formula  symmetry  case  functional  remark  result
W$_2$C  P-31m  Rh substituting for C, lowest-energy inequivalent site  RPBE on r²SCAN geometries  not checked against measurements  solution energy (against bulk Rh and diamond) 4.18 eV
surface step Ti(CH$_3$)Cl$_3$* + AlH$_3$* → Ti(CH$_3$)Cl$_2$* + AlH$_3$Cl* on the aluminum-terminated (110) face of Al$_3$Ti  -  -  harmonic transition-state theory on RPBE//rev-vdW-DF2  -  log10 of the forward rate constant in s⁻¹ (200 °C, per site at unit coverages) 4.3; log10 of the forward rate constant in s⁻¹ (300 °C, per site at unit coverages) 5.8; log10 of the forward rate constant in s⁻¹ (400 °C, per site at unit coverages) 6.9; log10 of the backward rate constant in s⁻¹ (300 °C, per site at unit coverages) 6.1
monoclinic HfO2  P21/c  interstitial Ni, in its lowest form at each charge  r2SCAN  not checked against measurements  transition level above valence band (+2/+1) 2.08 eV; pressure coefficient of the transition level's height above the valence band (+2/+1) 3 meV/GPa; pressure coefficient of the transition level's depth below the conduction band (+2/+1) 3 meV/GPa
bare hexagonal La2O3(0001)  -  band of the rock of CH3 bonded to Si (the higher in wavenumber of 2 such; 2 modes per cell) at the reacting site after the step SiMe3(NMe2) → SiMe3* + NMe2*, 1.2 nm² cell  PBEsol  not checked against measurements; the product may have lower forms  infrared intensity (per cell, field normal to the surface) 0.7 km/mol
Rh(NH$_3$)$_6$³⁺ (aq)  -  singlet state, octahedral geometry  B3LYP-D4/C-PCM with no outer waters  -  bond length from Rh to ammonia 2.088 Å
4H polytype of SiC (P6₃mc) in which sulfur occupies 1.56% of the carbon sites (7.6×10²⁰ dopants per cm³)  -  periodic array of neutral dopants, hexagonal site beside 4 Si, at the undoped r2SCAN lattice, site symmetry m, no SOC  r2SCAN  not checked against measurements; another form is close in energy, and other methods may prefer it  shift on doping of the lowest level into which the conduction band edge splits -0.886 eV; spectral weight of the lowest level into which the conduction band edge splits 13 %; shift on doping of the second-lowest level into which the conduction band edge splits -0.041 eV; spectral weight of the second-lowest level into which the conduction band edge splits 75 %; shift on doping of the third-lowest level into which the conduction band edge splits 0.139 eV; spectral weight of the third-lowest level into which the conduction band edge splits 7 %
initially bare Cu(111), after adsorbing 18.2 Br per nm²  -  0.66 nm² cell  r²SCAN+rVV10  a lower structure may exist; a rebuilt layer, which a real surface needn't reach  mean Bader charge after the modification (lifted surface Cu bonded to 3 Br of the added atoms) 0.56 e; mean length of the intact back bonds to Cu after the modification (lifted surface Cu bonded to 3 Br of the added atoms) 2.837 Å
H$_3$O⁺-assisted Si–C bond cleavage by HF in the low-k organosilicate cluster model Si(OH)F$_2$-CH$_3$ in aqueous solution  -  microsolvated by 3 additional H2O, c(preassociated etchant) = 1 mol/L, associative path  ωB97M-V/SMD//B3LYP-D4  this method missed its lab check; the change with temperature is unreliable  Gibbs energy barrier at 80 °C (largest rise from the reactants or any minimum reached first) 160.2 kJ/mol; log10 of the Eyring rate per bond in s⁻¹ (80 °C, 1 mol/L of preassociated etchant) -10.8
antiferrodistortive SrTiO$_3$  -  Zn substituting for Ti, charge -1, spin 1/2, about C1 symmetry, nucleus: O with 1 Ti at 1.83 Å, 1 Zn at 2.06 Å and 3 Sr at 2.60 to 2.81 Å, 3.04 Å from the atom with the most spin  HSE06  this charge is never the stable one; some of the distortion may be the host's own  net p spin on the atom (in its PAW sphere) 0.017 electrons
WN  Pm-3m  B migration by the interstitial mechanism, under 1 bar each of B2H6 and H2, as if the solution stayed dilute and no compound formed  r²SCAN+rVV10 + harmonic transition-state theory on rescaled r²SCAN geometries and vibrations  not checked against measurements; a lower path may have been missed; beyond the dilute limit, so only a formal value  log10 of the permeability in atoms/(m s) (100 °C) -41.1; log10 of the permeability in atoms/(m s) (400 °C) -10.2; log10 of the permeability in atoms/(m s) (800 °C) 4.2
rutile GeO2  P42/mnm  Cd on Ge's site, charge 0, spin 1, about D2h symmetry, nucleus: Cd with 6 O at 2.04 to 2.06 Å, part of the defect and with the most spin  HSE06  the isotropic part lacks core polarization  isotropic ¹¹¹Cd hyperfine coupling a 429 MHz; axial ¹¹¹Cd hyperfine coupling b (A∥ = a + 2b) 10.5 MHz
amorphous Ga-Zn oxide (Ga:Zn = 1:1)  -  Ga atom (with a share of the trapped electrons; neighbours O at 1.87, 1.88 and 1.98 Å; nearest metal Ga at 2.54 Å; 2.83 Å from the defect) at interstitial H (charge -1; as a hydroxyl; nearest metals Ga at 2.4 Å, Ga at 2.6 Å, Zn at 2.7 Å, Ga at 2.8 Å and Ga at 2.8 Å)  r2SCAN  a learned potential made the glass; metals trap two of the electrons  gain of s electrons in the atom's sphere (relative to the same atom without the defect) 0.10
indium zinc oxide (amorphous, 1 In per 5 Zn)  -  O atom (bonded to 4 Zn; 3.03 Å from the defect) at an O vacancy with one H 3.5 Å away (charge -1; as H on metal; the missing O was bonded to 1 In and 3 Zn; the metals nearest to the vacant site are In at 1.6 Å, Zn at 1.9 Å, Zn at 2.6 Å, Zn at 2.6 Å and Zn at 3.0 Å)  LAK on r²SCAN geometries  such values missed their lab check; a learned potential made the glass; metals trap two of the electrons, and in HSE06 such forms are almost never as stable as charge +1; includes a lasting rearrangement of the glass  quadrupole coupling C_Q of ¹⁷O -2.44 MHz
zinc-blende SiGe  F-43m  P on Ge's site next to interstitial O, an ordered alloy, charge +1, Cs symmetry, local vibrational mode: the highest of 7, mainly a stretch of Si-O  r2SCAN  -  share of the mode's kinetic energy (on the defect's O) 0.76; share of the mode's kinetic energy (on a Si 1.60 Å from the defect's O) 0.23; angle of the motion from a ⟨111⟩ direction (for the defect's O) 7 degrees
bixbyite In$_2$O$_3$  -  complex of Zn substituting for In and Si substituting for In, charge 0, C1 symmetry, local vibrational mode: the 2nd highest of 4 found about its light atoms, mainly a stretch of O-Si  HSE06 at r²SCAN's lattice  its lab check passed, but had no case like this; the structure may be metastable in r2SCAN  harmonic wavenumber 775 cm-1
wurtzite AlN  -  complex of a N interstitial and Y substituting for Al, charge +2, C1 symmetry, atom: the defect's N, with 1 N, 1 Al and 1 Y as neighbours  r2SCAN  -  on-site force constant (stiffest axis, with all other atoms held) 88.0 eV/Å²; on-site force constant (middle axis, with all other atoms held) 11.4 eV/Å²; on-site force constant (softest axis, with all other atoms held) 4.93 eV/Å²